First-principles data

Q: What does r2SCAN+rVV10 give for C10H8N6 [P21]?
A: The mean Bader charge (C) is 0.31 e, the mean Bader charge (H) is 0.17 e and the mean Bader charge (N) is -0.75 e.

Task: estimate the r2SCAN+rVV10 result for La4AlTe3 [P2/c].
Answer: mean Bader charge (La) 1.45 e, mean Bader charge (Al) -1.65 e and mean Bader charge (Te) -1.38 e

Task: estimate the r²SCAN result for SnNb6S8 [P-3].
Answer: mean Bader charge (Sn) 0.78 e, mean Bader charge (Nb) 1.37 e and mean Bader charge (S) -1.12 e

Task: estimate the r2SCAN+U result for K4Ac3PuO8 [R-3m].
Answer: mean Bader charge (K) 0.81 e, mean Bader charge (Ac) 2.16 e, mean Bader charge (Pu) 2.03 e and mean Bader charge (O) -1.47 e